With PBEsol on HSE06 geometries, we obtain for the Ag–Li complex (Ag_Zn–Li_Zn) in wurtzite zinc(II) oxide (P6₃mc, no. 186) (charge 0, spin 1, about Cs symmetry, nucleus: Zn with 4 O at 1.95 to 2.01 Å, 3.26 Å from the atom with the most spin) a ⁶⁷Zn electric quadrupole coupling e²qQ/h of 10.2 MHz and a Voronoi atomic spin population ρ of 0.012 electrons.
Calculations on the Al–Li complex (Al_Zn–Li_Zn) in IGZO (P2/m, no. 10) (Ga and Zn ordered in rows, charge +1, spin 1/2, about C1 symmetry, nucleus: Zn with 4 O at 1.96 to 2.04 Å, 2.04 Å from the atom with the most spin) with HSE06 yield a ⁶⁷Zn electric quadrupole coupling e²qQ/h of 14.1 MHz, an EFG asymmetry parameter η of 0.41, a Voronoi atomic spin population ρ of -0.002 electrons, a Ns↑ − Ns↓ in the atom's PAW sphere of -0.003 electrons, an atomic p spin population ρp (PAW sphere) of -0.005 electrons and a d-projected spin magnetization within the atom's PAW sphere of 0.007 electrons.